formula	case	functional	remark	reaction enthalpy ΔH at T = 298 K [eV]
the reaction MoCl5(g) + 5 Zn(C2H5)2(g) → Mo(s) + 5 Zn(C2H5)Cl(g) + 5 C2H4(g) + 5/2 H2(g)	-	CCSD(T) with measured sublimation enthalpies	-	-2.21
reaction Ru(PhEt)(chd)(g) + 5 CH3CH2OH(g) → Ru(s) + 5 CH3CHO(g) + 7 C2H4(g)	PhEt: ethylbenzene, chd: 1,3-cyclohexadiene	ωB97M(2) with measured sublimation enthalpies	the same calculation in ωB97M-V missed its lab check	6.04